Relaxed structures from a DFT study of the aqueous half-reaction [Cu(H3SiO4)2(H2O)3] + e⁻ ⇌ [Cu(H3SiO4)2]⁻ + 3 H2O; ligand, in any protonation state: silicate

They can include metastable forms and fragments. Learned potentials proposed many of the starting structures.

A dissolved species (1 Cu, 6 H, 8 O and 2 Si atoms, charge -1, singlet), relaxed in B3LYP-D4 in a continuum of water:
17
pbc="F F F"
Cu -1.238 -0.885 0.872
O 0.158 0.245 -1.673
Si -0.45 -1.277 -1.969
O -1.442 -1.693 -0.795
O -1.178 -1.318 -3.455
O 0.897 -2.215 -2.15
O -0.819 0.165 2.353
Si 0.37 1.221 2.182
O 0.192 2.529 3.182
O 0.541 1.829 0.657
O 1.864 0.612 2.567
H 0.407 1.23 -0.109
H -2.078 -0.966 -3.513
H -0.679 2.952 3.195
H 0.758 0.622 -2.334
H 0.77 -3.143 -2.394
H 1.925 0.091 3.382

A dissolved species (1 Cu, 6 H, 8 O and 2 Si atoms, charge -1, singlet), relaxed in B3LYP-D4 in a continuum of water:
17
pbc="F F F"
Cu -1.076 -0.99 0.912
O 0.574 -0.073 -1.54
Si -0.252 -1.468 -1.92
O -1.255 -1.832 -0.74
O -1.02 -1.299 -3.377
O 0.94 -2.572 -2.222
O -0.656 0.057 2.392
Si 0.28 1.336 2.175
O 1.292 1.232 0.875
O 1.356 1.619 3.398
O -0.623 2.731 2.08
H 0.986 1.884 4.252
H -1.874 -0.842 -3.373
H 0.988 0.762 0.069
H 1.203 0.268 -2.193
H 0.67 -3.441 -2.554
H -1.533 2.628 1.765

A dissolved species (1 Cu, 6 H, 8 O and 2 Si atoms, charge -1, singlet), relaxed in B3LYP-D4 in a continuum of water:
17
pbc="F F F"
Cu -1.712 -0.637 -0.677
O -1.331 -1.986 0.572
Si 0.049 -1.638 1.304
O 0.428 -2.748 2.465
O 0.031 -0.15 2.063
O 1.371 -1.533 0.323
O -1.525 0.927 -1.7
Si -0.124 1.611 -1.332
O 0.056 2.062 0.243
O 0.156 2.966 -2.232
O 1.183 0.601 -1.585
H 1.364 -0.833 -0.364
H -0.617 3.463 -2.537
H -0.714 0.025 2.659
H 0.043 1.35 0.918
H 0.108 -3.652 2.333
H 1.234 0.171 -2.452

A dissolved species with 12 outer waters (1 Cu, 30 H, 20 O and 2 Si atoms, charge -1, singlet), relaxed in B3LYP-D4 in a continuum of water:
53
pbc="F F F"
Cu -1.656 -1.132 -0.11
O -0.156 -0.133 -2.639
Si -0.583 -1.712 -2.81
O -1.693 -2.097 -1.712
O -1.128 -2.025 -4.341
O 0.811 -2.584 -2.684
O -1.389 0.139 1.249
Si -0.402 1.377 0.919
O -0.392 1.76 -0.686
O 1.159 1.069 1.338
O -0.838 2.733 1.741
H 1.323 0.807 2.285
H -2.016 -1.709 -4.567
H -0.362 1.027 -1.353
H 0.69 0.227 -3.039
H 0.715 -3.574 -2.64
H -1.802 2.982 1.772
O -0.827 -1.242 3.52
H -1.573 -1.1 4.121
H -1.074 -0.761 2.687
O 1.345 0.43 3.958
H 0.595 -0.211 3.945
H 0.937 1.278 4.251
O 3.241 2.308 -0.001
H 2.738 2.81 -0.677
H 2.535 1.883 0.539
O -2.02 -4.709 -1.267
H -2.788 -5.006 -1.778
H -1.963 -3.724 -1.426
O -3.47 3.267 1.87
H -3.697 3.787 2.655
H -3.739 2.336 2.082
O 1.468 3.309 -1.957
H 1.18 4.208 -2.177
H 0.713 2.887 -1.479
O 2.072 1.018 -3.489
H 2.762 0.653 -2.878
H 1.884 1.906 -3.115
O 3.867 0.123 -1.609
H 3.376 -0.622 -1.188
H 3.722 0.888 -1.002
O 0.117 2.903 4.341
H -0.264 2.9 3.431
H -0.65 2.892 4.933
O 0.372 -5.239 -2.468
H 0.969 -5.656 -1.828
H -0.503 -5.175 -2.005
O 2.352 -1.913 -0.504
H 2.853 -2.699 -0.241
H 1.809 -2.201 -1.277
O -3.849 0.6 2.242
H -2.939 0.395 1.895
H -3.832 0.323 3.17

A dissolved species with 12 outer waters (1 Cu, 32 H, 21 O and 2 Si atoms, charge -1, singlet), relaxed in B3LYP-D4 in a continuum of water:
56
pbc="F F F"
Cu 0.721 1.412 0.879
O -0.402 1.475 -3.456
Si -0.106 0.831 -1.969
O -0.023 1.965 -0.841
O 1.271 -0.049 -2.188
O -1.317 -0.23 -1.552
O 1.127 -0.243 1.889
Si 0.58 -1.607 1.253
O 1.414 -1.942 -0.14
O -1.029 -1.593 0.853
O 0.702 -2.852 2.326
O 0.982 2.975 2.389
H -0.697 2.425 -3.494
H 1.447 -0.706 -1.476
H -1.447 -0.975 -2.191
H 1.016 -2.643 -0.728
H -1.231 -1.088 0.028
H 1.386 -2.771 3.046
H 0.677 2.49 3.186
H 0.313 3.673 2.192
O 0.3 0.913 4.183
H 0.967 0.728 4.861
H 0.586 0.383 3.391
O 2.6 -2.572 4.222
H 2.991 -1.704 3.944
H 2.208 -2.405 5.093
O -0.793 4.829 1.397
H -1.287 5.48 1.918
H -1.473 4.239 0.979
O -0.711 -0.413 -5.419
H -1.438 -0.185 -6.017
H -0.627 0.359 -4.807
O -1.843 -4.202 0.096
H -1.704 -3.28 0.402
H -1.381 -4.74 0.779
O -1.404 -2.184 -3.462
H -1.191 -1.632 -4.259
H -2.251 -2.614 -3.655
O 3.482 -0.234 3.114
H 2.619 -0.169 2.612
H 3.496 0.539 3.697
O -0.304 -5.375 2.105
H 0.392 -5.946 1.745
H 0.123 -4.489 2.21
O 0.501 4.54 -1.23
H 0.395 3.56 -1.077
H 0.11 4.933 -0.428
O -1.129 4.079 -3.389
H -0.83 4.586 -4.159
H -0.57 4.397 -2.634
O -2.325 3.003 0.08
H -1.506 2.58 -0.301
H -2.772 3.406 -0.679
O 0.192 -3.736 -1.746
H -0.27 -3.2 -2.427
H -0.537 -4.023 -1.145
